DFT results

scalar-relativistic LDA run on isolated Ge⁰–Kr⁰ atom pair, pair energy minus the sum of the isolated-atom energies, lowest state found (remark: not checked against measurements) finished: interaction energy ΔE_int at 1.2 Å = 60.77 eV, interaction energy ΔE_int at 1.3 Å = 40.93 eV, interaction energy ΔE_int at 1.4 Å = 27.54 eV, interaction energy ΔE_int at 1.5 Å = 18.48 eV, interaction energy ΔE_int at 1.6 Å = 12.35 eV, interaction energy ΔE_int at 1.8 Å = 5.385 eV
scalar-relativistic PBE0 run on isolated S⁰–Cd⁰ atom pair, pair energy minus the sum of the isolated-atom energies, lowest state found (remark: not checked against measurements) finished: interaction energy ΔE_int at 0.25 Å = 8190.5 eV, interaction energy ΔE_int at 0.3 Å = 5457.3 eV, interaction energy ΔE_int at 0.35 Å = 3776.2 eV, interaction energy ΔE_int at 0.4 Å = 2643.2 eV, interaction energy ΔE_int at 0.45 Å = 1900.8 eV, interaction energy ΔE_int at 0.5 Å = 1404.1 eV
scalar-relativistic LDA run on isolated C⁰–Ni⁰ atom pair, pair energy minus the sum of the isolated-atom energies, lowest state found (remark: not checked against measurements) finished: interaction energy ΔE_int at 1.4 Å = -5.277 eV
scalar-relativistic ωB97M-V run on isolated Si⁰–Ba⁰ atom pair, pair energy minus the sum of the isolated-atom energies, lowest state found (remark: not checked against measurements) finished: interaction energy ΔE_int at 1.2 Å = 74.15 eV, interaction energy ΔE_int at 1.3 Å = 50.62 eV, interaction energy ΔE_int at 1.4 Å = 34.05 eV, interaction energy ΔE_int at 1.5 Å = 22.58 eV, interaction energy ΔE_int at 1.6 Å = 14.75 eV, interaction energy ΔE_int at 1.8 Å = 5.882 eV
scalar-relativistic CCSD(T) run on isolated Fe⁰–Re⁰ atom pair, pair energy minus the sum of the isolated-atom energies, lowest state found (remark: not checked against measurements; lacks spin-orbit coupling, which matters here) finished: interaction energy ΔE_int at 2 Å = 0.392 eV
scalar-relativistic Hartree-Fock run on an isolated pair of neutral Tc and Pd atoms, lowest electronic state found, relative to the separate atoms (remark: not checked against measurements) finished: interaction energy ΔE_int at 2.2 Å = 0.367 eV
scalar-relativistic r²SCAN run on isolated Sc⁰–Xe⁰ atom pair, pair energy minus the sum of the isolated-atom energies, lowest state found (remark: not checked against measurements) finished: interaction energy ΔE_int at 0.25 Å = 11461.6 eV, interaction energy ΔE_int at 0.3 Å = 7386.7 eV, interaction energy ΔE_int at 0.35 Å = 4993.4 eV, interaction energy ΔE_int at 0.4 Å = 3518.3 eV, interaction energy ΔE_int at 0.45 Å = 2564.9 eV, interaction energy ΔE_int at 0.5 Å = 1909.1 eV
scalar-relativistic CCSD(T) run on an isolated pair of neutral O and Mg atoms, lowest electronic state found, relative to the separate atoms (remark: not checked against measurements; less sure, as one determinant describes the pair poorly) finished: interaction energy ΔE_int at 1.4 Å = 0.324 eV, interaction energy ΔE_int at 1.5 Å = -1.197 eV
scalar-relativistic r²SCAN run on an isolated pair of neutral F and Ge atoms, lowest electronic state found, relative to the separate atoms (remark: not checked against measurements) finished: interaction energy ΔE_int at 1 Å = 36.22 eV, interaction energy ΔE_int at 1.1 Å = 17.94 eV, interaction energy ΔE_int at 1.2 Å = 7.280 eV, interaction energy ΔE_int at 1.3 Å = 1.162 eV, interaction energy ΔE_int at 1.4 Å = -2.266 eV, interaction energy ΔE_int at 1.5 Å = -4.103 eV
scalar-relativistic PBE0 run on isolated H⁰–Ba⁰ atom pair, pair energy minus the sum of the isolated-atom energies, lowest state found (remark: not checked against measurements) finished: interaction energy ΔE_int at 0.6 Å = 92.55 eV, interaction energy ΔE_int at 0.7 Å = 58.32 eV, interaction energy ΔE_int at 0.8 Å = 37.18 eV, interaction energy ΔE_int at 0.9 Å = 23.94 eV, interaction energy ΔE_int at 1 Å = 15.51 eV, interaction energy ΔE_int at 1.1 Å = 9.992 eV
scalar-relativistic r²SCAN run on isolated Ga⁰–Ta⁰ atom pair, pair energy minus the sum of the isolated-atom energies, lowest state found (remark: not checked against measurements; lacks spin-orbit coupling, which matters here) finished: interaction energy ΔE_int at 1 Å = 167.3 eV, interaction energy ΔE_int at 1.1 Å = 105.4 eV, interaction energy ΔE_int at 1.2 Å = 67.18 eV, interaction energy ΔE_int at 1.3 Å = 43.02 eV, interaction energy ΔE_int at 1.4 Å = 27.50 eV, interaction energy ΔE_int at 1.5 Å = 17.47 eV
scalar-relativistic LDA run on isolated Ne⁰–Sc⁰ atom pair, pair energy minus the sum of the isolated-atom energies, lowest state found (remark: not checked against measurements) finished: interaction energy ΔE_int at 1.5 Å = 4.713 eV, interaction energy ΔE_int at 1.6 Å = 2.846 eV, interaction energy ΔE_int at 1.8 Å = 1.036 eV, interaction energy ΔE_int at 2 Å = 0.424 eV, interaction energy ΔE_int at 2.2 Å = 0.186 eV, interaction energy ΔE_int at 2.4 Å = 0.093 eV
scalar-relativistic MP2 run on isolated Br⁰–W⁰ atom pair, pair energy minus the sum of the isolated-atom energies, lowest state found (remark: not checked against measurements) finished: interaction energy ΔE_int at 0.6 Å = 1599.0 eV, interaction energy ΔE_int at 0.7 Å = 891.2 eV, interaction energy ΔE_int at 0.8 Å = 530.1 eV, interaction energy ΔE_int at 0.9 Å = 327.8 eV, interaction energy ΔE_int at 1 Å = 206.7 eV
scalar-relativistic CCSD(T) run on isolated Te⁰–Lu⁰ atom pair, pair energy minus the sum of the isolated-atom energies, lowest state found (remark: not checked against measurements) finished: interaction energy ΔE_int at 1.2 Å = 123.6 eV, interaction energy ΔE_int at 1.3 Å = 82.51 eV, interaction energy ΔE_int at 1.4 Å = 55.23 eV, interaction energy ΔE_int at 1.5 Å = 37.26 eV, interaction energy ΔE_int at 1.6 Å = 24.82 eV, interaction energy ΔE_int at 1.8 Å = 9.584 eV
scalar-relativistic PBE0 run on an isolated pair of neutral Be and O atoms, lowest electronic state found, relative to the separate atoms (remark: not checked against measurements) finished: interaction energy ΔE_int at 0.25 Å = 514.9 eV, interaction energy ΔE_int at 0.3 Å = 341.1 eV, interaction energy ΔE_int at 0.35 Å = 236.5 eV, interaction energy ΔE_int at 0.4 Å = 171.1 eV, interaction energy ΔE_int at 0.45 Å = 128.6 eV, interaction energy ΔE_int at 0.5 Å = 99.91 eV
scalar-relativistic CCSD(T) run on an isolated pair of neutral Cl and Tl atoms, lowest electronic state found, relative to the separate atoms (remark: not checked against measurements; lacks spin-orbit coupling, which matters here) finished: interaction energy ΔE_int at 1 Å = 157.6 eV, interaction energy ΔE_int at 1.1 Å = 102.9 eV, interaction energy ΔE_int at 1.2 Å = 67.93 eV, interaction energy ΔE_int at 1.3 Å = 44.75 eV, interaction energy ΔE_int at 1.4 Å = 28.97 eV, interaction energy ΔE_int at 1.5 Å = 18.12 eV
scalar-relativistic MP2 run on isolated Au⁰–Pb⁰ atom pair, pair energy minus the sum of the isolated-atom energies, lowest state found (remark: not checked against measurements) finished: interaction energy ΔE_int at 0.45 Å = 8373.0 eV, interaction energy ΔE_int at 0.9 Å = 639.8 eV, interaction energy ΔE_int at 1 Å = 403.8 eV, interaction energy ΔE_int at 1.1 Å = 259.5 eV
scalar-relativistic PBE0 run on isolated Te⁰–Xe⁰ atom pair, pair energy minus the sum of the isolated-atom energies, lowest state found (remark: not checked against measurements) finished: interaction energy ΔE_int at 3.75 Å = 0.010 eV
scalar-relativistic r²SCAN run on isolated Ti⁰–Sn⁰ atom pair, pair energy minus the sum of the isolated-atom energies, lowest state found (remark: not checked against measurements) finished: interaction energy ΔE_int at 0.6 Å = 1037.7 eV, interaction energy ΔE_int at 0.7 Å = 597.9 eV, interaction energy ΔE_int at 0.8 Å = 367.3 eV, interaction energy ΔE_int at 0.9 Å = 237.4 eV
scalar-relativistic r²SCAN run on an isolated pair of neutral Mg and Co atoms, lowest electronic state found, relative to the separate atoms (remark: not checked against measurements; r2SCAN's free Co atom has a configuration that isn't the lowest in CCSD(T)) finished: interaction energy ΔE_int at 0.8 Å = 140.4 eV, interaction energy ΔE_int at 0.9 Å = 85.63 eV, interaction energy ΔE_int at 1 Å = 52.28 eV, interaction energy ΔE_int at 1.1 Å = 32.57 eV, interaction energy ΔE_int at 1.2 Å = 20.92 eV, interaction energy ΔE_int at 1.3 Å = 13.87 eV
scalar-relativistic LDA run on isolated K⁰–Rh⁰ atom pair, pair energy minus the sum of the isolated-atom energies, lowest state found (remark: not checked against measurements) finished: interaction energy ΔE_int at 0.6 Å = 866.2 eV, interaction energy ΔE_int at 0.7 Å = 515.2 eV, interaction energy ΔE_int at 0.8 Å = 299.7 eV, interaction energy ΔE_int at 0.9 Å = 177.0 eV, interaction energy ΔE_int at 1 Å = 107.2 eV, interaction energy ΔE_int at 1.1 Å = 66.08 eV
scalar-relativistic LDA run on an isolated pair of neutral S and Ru atoms, lowest electronic state found, relative to the separate atoms (remark: not checked against measurements) finished: interaction energy ΔE_int at 0.6 Å = 732.7 eV, interaction energy ΔE_int at 0.7 Å = 443.7 eV, interaction energy ΔE_int at 0.8 Å = 273.4 eV, interaction energy ΔE_int at 0.9 Å = 164.2 eV, interaction energy ΔE_int at 1 Å = 97.53 eV, interaction energy ΔE_int at 1.1 Å = 58.10 eV
scalar-relativistic ωB97M-V run on isolated H⁰–Sn⁰ atom pair, pair energy minus the sum of the isolated-atom energies, lowest state found (remark: not checked against measurements) finished: interaction energy ΔE_int at 0.6 Å = 67.38 eV, interaction energy ΔE_int at 0.7 Å = 41.20 eV, interaction energy ΔE_int at 0.8 Å = 25.60 eV, interaction energy ΔE_int at 0.9 Å = 15.56 eV, interaction energy ΔE_int at 1 Å = 8.942 eV, interaction energy ΔE_int at 1.1 Å = 4.556 eV
scalar-relativistic Hartree-Fock run on an isolated pair of neutral Pd and Cs atoms, lowest electronic state found, relative to the separate atoms (remark: not checked against measurements) finished: interaction energy ΔE_int at 1.4 Å = 47.47 eV, interaction energy ΔE_int at 1.5 Å = 30.65 eV, interaction energy ΔE_int at 1.6 Å = 19.73 eV, interaction energy ΔE_int at 1.8 Å = 7.952 eV, interaction energy ΔE_int at 2 Å = 3.069 eV, interaction energy ΔE_int at 2.2 Å = 1.144 eV
scalar-relativistic Hartree-Fock run on isolated P⁰–Pd⁰ atom pair, pair energy minus the sum of the isolated-atom energies, lowest state found (remark: not checked against measurements) finished: interaction energy ΔE_int at 1.2 Å = 38.01 eV, interaction energy ΔE_int at 1.3 Å = 23.51 eV, interaction energy ΔE_int at 1.4 Å = 14.48 eV, interaction energy ΔE_int at 1.5 Å = 8.763 eV, interaction energy ΔE_int at 1.6 Å = 5.115 eV, interaction energy ΔE_int at 1.8 Å = 1.355 eV
scalar-relativistic LDA run on isolated Mn⁰–Re⁰ atom pair, pair energy minus the sum of the isolated-atom energies, lowest state found (remark: not checked against measurements; lacks spin-orbit coupling, which matters here) finished: interaction energy ΔE_int at 1 Å = 122.6 eV, interaction energy ΔE_int at 1.1 Å = 69.81 eV, interaction energy ΔE_int at 1.2 Å = 38.26 eV, interaction energy ΔE_int at 1.3 Å = 19.40 eV, interaction energy ΔE_int at 1.4 Å = 8.440 eV, interaction energy ΔE_int at 1.5 Å = 2.278 eV
scalar-relativistic PBE0 run on isolated Ca⁰–Br⁰ atom pair, pair energy minus the sum of the isolated-atom energies, lowest state found (remark: not checked against measurements) finished: interaction energy ΔE_int at 0.25 Å = 7672.4 eV, interaction energy ΔE_int at 0.3 Å = 5000.6 eV, interaction energy ΔE_int at 0.35 Å = 3455.1 eV, interaction energy ΔE_int at 0.4 Å = 2483.2 eV, interaction energy ΔE_int at 0.45 Å = 1763.5 eV, interaction energy ΔE_int at 0.5 Å = 1271.6 eV
scalar-relativistic ωB97M-V run on isolated He⁰–Ge⁰ atom pair, pair energy minus the sum of the isolated-atom energies, lowest state found (remark: not checked against measurements) finished: interaction energy ΔE_int at 1.3 Å = 3.485 eV, interaction energy ΔE_int at 1.4 Å = 2.342 eV, interaction energy ΔE_int at 1.5 Å = 1.594 eV, interaction energy ΔE_int at 1.6 Å = 1.092 eV, interaction energy ΔE_int at 1.8 Å = 0.511 eV, interaction energy ΔE_int at 2 Å = 0.228 eV
scalar-relativistic Hartree-Fock run on isolated As⁰–Sr⁰ atom pair, pair energy minus the sum of the isolated-atom energies, lowest state found (remark: not checked against measurements) finished: interaction energy ΔE_int at 0.3 Å = 8059.5 eV, interaction energy ΔE_int at 0.35 Å = 5448.2 eV, interaction energy ΔE_int at 0.4 Å = 3789.3 eV, interaction energy ΔE_int at 0.45 Å = 2705.2 eV, interaction energy ΔE_int at 0.5 Å = 2000.8 eV, interaction energy ΔE_int at 0.6 Å = 1110.2 eV
scalar-relativistic LDA run on isolated B⁰–Ge⁰ atom pair, pair energy minus the sum of the isolated-atom energies, lowest state found (remark: not checked against measurements) finished: interaction energy ΔE_int at 0.1 Å = 11152.5 eV, interaction energy ΔE_int at 0.125 Å = 7728.9 eV, interaction energy ΔE_int at 0.15 Å = 5585.5 eV, interaction energy ΔE_int at 0.2 Å = 3167.9 eV, interaction energy ΔE_int at 0.25 Å = 1962.9 eV, interaction energy ΔE_int at 0.3 Å = 1309.4 eV
scalar-relativistic ωB97M-V run on isolated Rb⁰–Pt⁰ atom pair, pair energy minus the sum of the isolated-atom energies, lowest state found (remark: not checked against measurements; lacks spin-orbit coupling, which matters here) finished: interaction energy ΔE_int at 1.1 Å = 147.0 eV, interaction energy ΔE_int at 1.2 Å = 92.59 eV, interaction energy ΔE_int at 1.3 Å = 58.47 eV, interaction energy ΔE_int at 1.4 Å = 36.66 eV, interaction energy ΔE_int at 1.5 Å = 22.60 eV, interaction energy ΔE_int at 1.6 Å = 13.53 eV
scalar-relativistic PBE0 run on an isolated pair of neutral Ag and Cs atoms, lowest electronic state found, relative to the separate atoms (remark: not checked against measurements) finished: interaction energy ΔE_int at 0.35 Å = 9395.1 eV, interaction energy ΔE_int at 0.4 Å = 6544.8 eV, interaction energy ΔE_int at 0.45 Å = 4740.1 eV, interaction energy ΔE_int at 0.5 Å = 3509.8 eV, interaction energy ΔE_int at 0.6 Å = 1979.5 eV, interaction energy ΔE_int at 0.7 Å = 1155.5 eV